DFT results

Compound	Space group	Theory	Remark	Formation energy referenced to the P21/m phases of MoO3 and WO3 [meV per atom]
WMo3O12	Cm	HSE	doubtful: it includes the strain energy of another functional's geometry	1.883